Task: estimate the r²SCAN+rVV10 result for Hf2GaSb3 (P-4m2) (wavelength: 633, thickness: 10).
Answer: minimum plasma energy over polarizations 2.13 eV, Ep,mid/Ep,max of the three principal plasma energies 1, reflectivity at 633 nm 44 %, LSPR quality factor −ε′/ε″ (λ = 633 nm) 0.00, CIE L* 72 and CIE a* 2